DFT results

| crystal | space group | system | method | remark | result |
|---|---|---|---|---|---|
| Sr3LaFe4O12 | Im-3m | - | mBEEF | doubtful | spin polarization ratio near the Fermi energy -10.44 % |
| (10-10) ScCo2 surface | P63/mmc | 4.1 Å film | r²SCAN+rVV10 | - | spin polarization ratio near the Fermi energy -15.59 %; largest local spin magnetic moment μ_spin 1.841 Bohr magnetons |
| (11-20) PtNiO2 surface | R-3m | 7.1 Å film | HSE06 hybrid DFT | not the ground state; doubtful | spin polarization ratio near the Fermi energy 86.37 % |
| MnAu8Cu2 | - | slab cut parallel to the (110) plane, about 8 Å thick (on the ordered crystal's own axes), with Hg for the outermost Au | WC | doubtful | spin polarization ratio near the Fermi energy -4.09 % |
| ScZrCo2 | Fm-3m | - | r2SCAN meta-GGA | - | spin polarization ratio near the Fermi energy 46.07 % |
| Hf2Mn3Ge | R-3m | neutral manganese vacancy (V_Mn), 24-atom cell | DFT (PBEsol) | doubtful: the cells may be in different spin or electronic states, so their differences needn't come from the stated change | spin polarization ratio near the Fermi energy 2.31 %; net spin magnetic moment per cell 1.474 Bohr magnetons; largest local spin magnetic moment μ_spin 1.082 Bohr magnetons |
| MnAu12Cu3 | P4/mmm | neutral copper antisite on the gold site (Cu_Au) (site 1 of 5), 32-atom cell | r2SCAN meta-GGA | - | spin polarization ratio near the Fermi energy -6.00 %; net spin magnetic moment per cell 9.246 Bohr magnetons; largest local spin magnetic moment μ_spin 4.430 Bohr magnetons |
| (100) EuPdGe3 surface | I4mm | 8.9 Å film | DFT (PBEsol) | doubtful | spin polarization ratio near the Fermi energy 70.97 % |
| U2Ni2In | P4/mbm | aluminum on the indium site (Al_In), 1 in 6 | r2SCAN meta-GGA | doubtful: the average over energy may be far from the value at the Fermi level itself, and can even change the other way | spin polarization ratio near the Fermi energy 46.38 % |
| V3Mn2Fe | P4/mmm | nickel on the manganese site (Ni_Mn), 1 in 8 | r2SCAN meta-GGA | doubtful | spin polarization ratio near the Fermi energy 7.16 %; net spin magnetic moment per cell 3.134 Bohr magnetons; largest local spin magnetic moment μ_spin 2.936 Bohr magnetons |
| (100) EuPtGe3 surface | I4mm | 8.9 Å film | r2SCAN meta-GGA | - | spin polarization ratio near the Fermi energy 66.85 %; largest local spin magnetic moment μ_spin 6.492 Bohr magnetons |
| Ba2CaRuO6 | I4/m | neutral calcium antisite on the barium site (Ca_Ba), 30-atom cell | DFT (PBEsol) | not the ground state; doubtful | spin polarization ratio near the Fermi energy 63.02 %; net spin magnetic moment per cell 5.902 Bohr magnetons |